First-principles data

ωB97M-V//ωB97X-D3(BJ) predicts that gaseous Fe(CO)3(NH3) (name: amminetricarbonyliron) (remark: a ground state's spin is unsure) has an energy change on structural relaxation of the cation after vertical ionization of -0.76 eV.

DFT-r2SCAN gives an O atom (neighbours Ga at 1.97 Å (which has 3 O), Ga at 1.98 Å (6 O), In at 2.08 Å (5 O), Ga at 2.28 Å (5 O); 2.54 Å from the defect) at an O vacancy holding two H (charge 0; as two H on metals; the missing O was bonded to 1 In and 2 Ga; nearest metals Ga at 1.9 Å, Ga at 2.0 Å, In at 2.2 Å, In at 3.5 Å and Ga at 3.7 Å) in a-InGaO (In:Ga = 1:1) (remark: such values missed their lab check; a learned potential made the glass) a C_Q (e²qQ/h) of ¹⁷O of 3.99 MHz and an asymmetry η_Q of the quadrupole coupling tensor of 0.77.

PBE0-D3(BJ)//ωB97X-D3(BJ) predicts that the reaction C2F4(g) + e⁻ → CF2⁺(g) + CF2⁻(g) + e⁻ (parent molecule: tetrafluoroethylene) (remark: not checked against measurements) has a 0 K thermochemical limit for the reaction of 14.09 eV.

ωB97M-V//r2SCAN+rVV10 predicts that the reaction [C2H3O2]* + Ru(tmm)(CO)3 → [C2H3O2]Ru(tmm)(CO)2* + CO (Ru(tmm)(CO)3 = tricarbonyl(trimethylenemethane)ruthenium) at a full inhibitor layer of acetic acid (bound by AcOH + OH* → C2H3O2* + H2O; 6.7 per nm²), less one molecule per cell, on amorphous HfO2 surface with an OH density of 6.7 nm⁻² (surface cell area 1.19 nm²) (remark: not checked against measurements; one patch of a glass that a learned potential made) has a ΔE, separated reactants → adsorbed products of 0.30 eV and a reaction energy to the fully separated products, referenced to the separated reactants of 0.51 eV.

DFT-PBEsol gives P21/c Hf0.5Zr0.5O2 with 12.5% of the cations replaced by Al and 12.5% by Nb (stress-free, Hf12Zr12Al4Nb4O64 SQS supercell, one configuration) an ε_r^S (static, mean) of 20.9, a smallest principal value of ε_r^S (static) of 17.3, an intermediate principal static κ at fixed strain of 21.8 and an ε_max^S (static, largest principal value) of 23.6.

HSE06 on r2SCAN geometries gives an O atom (bonded to 1 Ga and 2 Zn; 3.30 Å from the defect) at interstitial H (charge -1; as H on metal; nearest metals Zn at 1.6 Å, In at 2.1 Å, Zn at 2.8 Å, In at 3.0 Å and Ga at 3.3 Å) in InGaZnO4 in the amorphous state (remark: such values missed their lab check; a learned potential made the glass; usually not the lowest form at this charge) a C_Q (e²qQ/h) of ¹⁷O of 3.32 MHz.

HSE06 on r2SCAN geometries gives an O atom (bonded to 2 In and 2 Ga at 1.89 to 2.21 Å) in a-In–Ga–Zn–O with cation ratio In:Ga:Zn = 1:4:1 (defect-free, melt-quenched sample 2) (remark: such values missed their lab check; a learned potential made the glass) a C_Q (e²qQ/h) of ¹⁷O of 2.19 MHz.

PBE0-D3(BJ)//ωB97X-D3(BJ) predicts that the gas-phase dissociative ionization e⁻ + SnF4(NMe3) → SnF4 + NMe3⁺ + 2 e⁻ (remark: not checked against measurements) has a 0 K thermochemical limit for the reaction of 8.98 eV.